Simulation summary

| compound | symmetry | system | method | result |
|---|---|---|---|---|
| Ti2MoNi | P4/mmm | (110) surface, 8.7 Å film | DFT-PBEsol | γ_surf 2.35 J m⁻² |
| TiPt8 | I4/mmm | (100) surface, 16.6 Å film | DFT-PBEsol | vacuum work function 5.31 eV |
| SrLa2Sn2 intermetallic | #127 | (100)-oriented surface, 13.5 Å film | DFT-HSE06 | vacuum work function 3.55 eV |
| Pb4SSe2Te | #10 | neutral selenium on the sulfur site (SeS), 32-atom cell | DD-r²SCANH | theoretical largest energy gap near the Fermi level 0.641 eV; theoretical ε(lowest unoccupied) − ε(highest occupied) 0.641 eV |